Calculated properties

Sc2MoInC (space group P4/mmm) / r²SCAN / occupation n_3d per Sc atom: 1.8 / band center ε_3d − EF of occupied Sc states: -2.06 eV / occupation n_4d per Mo atom: 5.2 / band center ε_4d − EF of occupied Mo states: -1.97 eV / occupation n_5s per In atom: 1.2 / band center ε_5s − EF of occupied In states: -6.04 eV
TaVCo (space group Amm2) / r²SCAN / shear elastic modulus: 83.7 GPa / modulus of elasticity in tension: 222 GPa / Poisson's ratio: 0.32 / theoretical density: 11.7 g/cm³ / bulk modulus (K): 208 GPa / universal elastic anisotropy index: 0.08
RbCdGaF6 (space group Imma) / r²SCAN / main component Vzz of the EFG tensor at Ga: 5.15 ×10²¹ V/m² / Ga-site field-gradient asymmetry parameter: 0.05 / magnitude of the Ga quadrupole coupling constant: 21.3 MHz / highest pure quadrupole resonance frequency of gallium: 10.7 MHz
ordered SrHf₀.₅Ti₀.₅O₃ (space group Fm3̄m) / r²SCAN / bulk-to-shear modulus ratio: 1.65 / longitudinal elastic wave velocity (vl): 7.16 km s⁻¹ / transverse acoustic velocity: 4.14 km s⁻¹ / mean acoustic wave velocity: 4.60 km s⁻¹ / Debye temperature: 584 K / κ_min: 1.6 W m-1 K-1
CaRhAsF (space group P4/nmm) / r²SCAN / mean Ca Bader volume: 12.5 Å³ / mean Rh Bader volume: 18.0 Å³ / mean As Bader volume: 22.3 Å³ / mean F Bader volume: 13.4 Å³
Co₂(PO₄)Cl (space group C2/c) / r²SCAN+U / effective mass of holes at 7° to the a-axis: 3.9 m₀ / effective hole mass parallel to b: 4.9 m₀ / m* of holes at 7° from the normal to (001): 10 m₀
C₈H₅NO₃ (space group P2₁/c) / r²SCAN+rVV10 / calculated band gap Eg: 2.03 eV
GeTaS2 (space group P63/mmc) / r²SCAN / electronic density of states N(EF) with SO coupling: 0.29 per eV per atom
ordered Mg₀.₅Cd₀.₅GeP₂ (space group I4̄) / r²SCAN / DOS effective mass md* of the conduction band: 1.4 m₀ / NC (300 K): 4.2e+19 cm⁻³ / energy separation to the next conduction band: 0.00 eV / hole effective mass mh*: 0.50 m₀ / DOS effective mass m*_DOS (holes): 0.53 m₀ / effective density of states in the valence band at 300 K: 9.7e+18 cm⁻³
C₁₁H₁₁FN₂OS (space group P1̄) / r²SCAN+rVV10 / occupation n_2p per N atom: 3.5 / mean energy of the filled nitrogen 2p states measured from the valence band edge: -5.87 eV / occupation n_3p per S atom: 4.4 / mean energy of the filled sulfur 3p states measured from the valence band edge: -1.27 eV / occupation n_2p per F atom: 5.2 / mean energy of the filled fluorine 2p states measured from the valence band edge: -6.16 eV
LiYSe₂ (space group R3̄m) / r²SCAN / mean Li Bader volume: 4.1 Å³ / mean Y Bader volume: 14.9 Å³ / mean Se Bader volume: 36.9 Å³
AgZnAl₂ (space group C2/m) / r²SCAN / Ag–Al nearest-neighbor distance: 2.73 Å / Zn–Al nearest-neighbor distance: 2.73 Å
PtAgAu₂Sn₆ (space group P2₁/c) / r²SCAN / mean Bader charge on platinum atoms: -1.16 e / mean Bader charge on silver atoms: -0.32 e / mean Bader charge on gold atoms: -0.79 e / mean Bader charge on tin atoms: 0.51 e
CsGaTe2 (space group C2/c) / r²SCAN+rVV10 shifted to the HSE06 gap / refractive index at 589 nm normal to the ab plane: 2.57 / refractive index n along [010] at λ = 589 nm: 2.72 / refractive index along the a axis at 589 nm: 2.72
Se (space group C222₁) / r²SCAN+rVV10 / convex hull distance ΔE_hull: 39 meV/atom / atomisation energy per atom: 2.66 eV atom⁻¹ / theoretical density: 4.49 g/cm³ [experiment: Se (P3121): cohesive energy = 227.2 kJ/mol (standard enthalpy of atomization); Se (hexagonal, P3121): density = 4.8 g/cm³ (300 K)]
Ta₃Mo (space group Pmma) / r²SCAN / stiffness matrix element C11: 317 GPa / stiffness matrix element C12: 165 GPa / stiffness matrix element C13: 170 GPa / stiffness matrix element C22: 337 GPa / stiffness matrix element C23: 161 GPa / stiffness matrix element C33: 326 GPa
ordered Sr₀.₈Ca₀.₂O (space group I4/m) / r²SCAN / main component Vzz of the EFG tensor at Sr: 2.65 ×10²¹ V/m² / Sr-site field-gradient asymmetry parameter: 0.47 / magnitude of the Sr quadrupole coupling constant: 19.5 MHz / highest pure quadrupole resonance frequency of strontium: 3.19 MHz / main component Vzz of the EFG tensor at Ca: 1.78 ×10²¹ V/m² / Ca-site field-gradient asymmetry parameter: 0.00
Y3IrGa3Si2 (space group P-62m) / r²SCAN / average interband ε₂ between 800 and 2500 nm: 13
TaW8 (space group I4/mmm) / r²SCAN / stiffness matrix element C11: 527 GPa / stiffness matrix element C12: 195 GPa / stiffness matrix element C13: 196 GPa / stiffness matrix element C33: 526 GPa / stiffness matrix element C44: 139 GPa / stiffness matrix element C66: 138 GPa
TaSe₅ (space group Cmcm) / r²SCAN+rVV10 / volume-normalized absorption cross section of a small nanosphere in water (400–700 nm): 19 μm²/μm³ / volume-normalized absorption cross section of a small nanosphere in water (700–1350 nm): 5.9 μm²/μm³
CaIrPt (space group Imma) / r²SCAN / CIELAB lightness: 84 / colour parameter a*: 4 / yellowness (b*): 0.00 / C* value in CIELAB color space: 4
Y₂Pt₄In₃Ge (space group P4̄m2) / r²SCAN / volume-normalized absorption cross section of a small nanosphere in water (400–700 nm): 20 μm²/μm³ / volume-normalized absorption cross section of a small nanosphere in water (700–1350 nm): 4.9 μm²/μm³
ordered BiIn₂.₂₅Ga₀.₇₅S₆ (space group Pm) / r²SCAN+rVV10 / average volume per atom: 23.5 Å3/atom
Y2ScPd5Al2 (space group P4/mbm) / r²SCAN / average volume per atom: 18.2 Å3/atom